Simulation summary

Crystal, Space group, System, Theory, Remark, Result
chromium titanium oxide (Cr₂TiO₈), C2/m, (001) surface, "HSE06, as a correction to r2SCAN+rVV10", -, "E_vac − E_VBM (HSE06) 9.41 eV; EA (HSE06, most stable surface) 6.68 eV"
Ba₂Mg(AsO₄)₂, P2₁/c, silver at an interstitial site, r2SCAN, may include the filling of a band, binding energy (BE) of one additional Ag atom -3.05 eV
scandium hafnium selenide (Sc₂HfSe₄), Cmmm, -, r2SCAN, -, magnetization M 0.00 μB/atom
ThTaN3, Pnma, -, HSE06, -, calculated energy band gap 1.36 eV
HgGa₄Sb₄Te, R3m, neutral mercury vacancy, r2SCAN+rVV10, -, change in net magnetic moment per vacancy 0.00 μ_B
sodium lithium titanium fluoride (NaLiTiF₆), P3̄1c, -, r2SCAN, -, calculated energy band gap 5.58 eV
Ag₃Sn₂Ge₃P₆, I4̄3m, -, r2SCAN, -, calculated smallest valence-to-conduction band separation at the same k-point 0.36 eV
indium aluminum phosphide (InAl₃P₄), P4̄3m, sodium replacing aluminum, "r2SCAN, against HSE06's band edges", -, "donor depth below E_c 2.14 eV; deepest defect transition level, from the nearer of the VBM and CBM 1.18 eV"
gold scandium sulfide (AuScS₂), R3̄m, -, r2SCAN+rVV10, -, magnetization M 0.00 μB/atom
niobium aluminum carbide (Nb₃AlC), Pm3̄m, -, r2SCAN, the magnetic order is undecided, magnetization M 0.22 μB/atom
magnesium molybdenum oxide (Mg₃Mo₂O₉), P2₁/m, -, r2SCAN, -, formation energy -2.54 eV/atom
dolomite-type SrSn(BO₃)₂, -, -, HSE06, -, HSE06 conduction-band complexity factor 1; HSE06 electron effective mass along the lightest direction 0.54 mₑ; maximum eigenvalue of the electron effective mass tensor at the HSE06 level 1.12 mₑ; minimum vertical separation between the two lowest conduction bands near the CBM (HSE06) 2.6 eV; assured HSE06 conduction-band complexity factor 1; assured DOS mass m_d* for electrons from HSE06 0.67 mₑ